Calculated properties

1. monoclinic BiGe2SbSeTe4 in No. 8: PBE+rVV10L (remark: doubtful: it includes the strain energy of another functional's geometry) formation energy -0.12 eV atom⁻¹
2. CaBe2Ge2-type Ir2LaSi2: PET-OMat-S (machine-learned potential) formation energy -1.03 eV atom⁻¹
3. trigonal Al3InN6Sc2 in No. 157: PET-OMat-S (machine-learned potential) formation energy -1.19 eV atom⁻¹
4. In2AgAu5O4 in Pm: DFT (r2SCAN) formation energy -0.16 eV atom⁻¹
5. c-boron phosphide: DFT-LDA formation energy -0.48 eV atom⁻¹ [expt.: formation enthalpy -29 kcal/mol (cubic, 295 K, from violet phosphorus)]
6. tetragonal ClCs2I5Sn in No. 107: MACE-MPA-0 (machine-learned potential) formation energy -1.18 eV atom⁻¹
7. rhombohedral GaInO3 in No. 161: DFT (PBEsol) formation energy -1.78 eV atom⁻¹
8. orthorhombic Co2FeNi2W3 in No. 35: MACE-MPA-0 (machine-learned potential) formation energy 0.05 eV atom⁻¹
9. ZrMoIr2Si2 in Pmc21: MACE-MPA-0 (machine-learned potential) formation energy -0.85 eV atom⁻¹
10. LuLaTe6 in Amm2: vdW-DF-C09 (remark: doubtful: it includes the strain energy of another functional's geometry) formation energy -0.96 eV atom⁻¹
11. monoclinic Ga4SSe2Te in No. 8: DFT-LDA formation energy -0.51 eV atom⁻¹
12. monoclinic CsK3Se6 in No. 8: PET-MAD-S 1.6 (machine-learned potential) formation energy -0.97 eV atom⁻¹
13. rhombohedral AsGaInP in No. 160: PET-OMat-S+D3(BJ) (machine-learned potential) formation energy -0.24 eV atom⁻¹
14. orthorhombic AgCuO in No. 67: DFT (r2SCAN) formation energy -0.36 eV atom⁻¹
15. monoclinic AlGaS3 in No. 12: DFT (PBEsol) (remark: doubtful: it includes the strain energy of another functional's geometry) formation energy -0.87 eV atom⁻¹
16. La4HfTi3O14 in R-3m: DFT (PBEsol) formation energy -3.48 eV atom⁻¹
17. 1T-platinum diselenide in No. 164, two-dimensional (2D) nanosheet, 1 layer: PBE+D3(BJ) formation energy -0.22 eV atom⁻¹
18. In2ScAlN4 in Cm: DFT (PBE) formation energy -0.62 eV atom⁻¹
19. Ta2TiVSi8 in Cm: PET-MAD-S 1.6 (machine-learned potential) formation energy -0.38 eV atom⁻¹
20. rhombohedral GaIn2O6Sc in No. 146: DFT (PBE) formation energy -2.08 eV atom⁻¹
21. tetragonal Ge3Pt4Si in No. 107: PET-OMAD-S (machine-learned potential) formation energy -0.47 eV atom⁻¹
22. tetragonal AlBiLaO6Sc in No. 82: SevenNet-0 (machine-learned potential) formation energy -2.81 eV atom⁻¹
23. monoclinic Al3Ga4InP8 in No. 6: DFT (r2SCAN) (remark: doubtful: it includes the strain energy of another functional's geometry) formation energy -0.57 eV atom⁻¹
24. orthorhombic Ge4Hf2Si2Ta in No. 21: DFT (PBE) (remark: doubtful: it includes the strain energy of another functional's geometry) formation energy -0.39 eV atom⁻¹